{"compound": "amorphous InGaZnO4 (cooled at 270 K/ps)", "system": "O atom (bonded to 1 In, 1 Ga and 2 Zn at 1.90 to 2.15 Å), defect-free, quenched sample 6", "method": "r²SCAN with semicore states", "remark": "such values missed their lab check; a learned potential made the glass", "nuclear quadrupole coupling constant C_Q of ¹⁷O [MHz]": 4.17}